Calculated properties

Q: What does r2SCAN give for BiPt8La3 in R3m?
A: The bandgap calculated with spin–orbit coupling (SOC) is 0.00 eV.

Q: What does r2SCAN give for AgHfSc in Cmcm?
A: The imaginary part of the interband dielectric function at 0.5 eV is 67, the imaginary part of the interband dielectric function at 0.75 eV is 43, the imaginary part of the interband dielectric function at 1 eV is 35, the imaginary part of the interband dielectric function at 1.25 eV is 27, the imaginary part of the interband dielectric function at 1.5 eV is 22 and the imaginary part of the interband dielectric function at 2 eV is 19.

Task: estimate the r2SCAN result for Ga4Pt3PdBa2 in P-4m2.
Answer: E_f -0.85 eV per atom

Task: estimate the r2SCAN result for SnMg5Ca6 in Cmmm.
Answer: (ρλ)_max (worst transport axis) 25.1 ×10⁻¹⁶ Ω m²